Calculated properties

The initial uptake of Mo(C6H6)2 after the inhibitor (dimethylamino)trimethylsilane (100 Pa; a full layer wherever it stays) on clean molybdenum (110) versus OH-terminated amorphous SiO2 (4.1 OH/nm²) (precursor at 10 Pa) was studied in transition-state theory on optB88-vdW//r2SCAN+rVV10 (no better than guessing on published processes) (remark: r2SCAN+rVV10 missed its lab check on sticking probabilities; first steps on ideal surfaces, not a film's selectivity; one patch of a glass that a learned potential made; the slab has a lower form; this approach missed its lab check on selectivity; uptake on Mo(110) is rough; uptake on SiO2 is rough), where its base-10 logarithm of the uptake rate on Mo(110) relative to SiO2 at 150 °C equals 26.5.